When F on P's site in zinc-blende InP (F-43m) (charge +2, F relaxed off the site) is calculated with PBEsol, the distance from F to In (the 2 nearest In among the neighbors of F and of its starting site) is 2.26 Å and the distance from F to In (the 3rd to 4th nearest In among the neighbors of F and of its starting site) is 3.46 Å.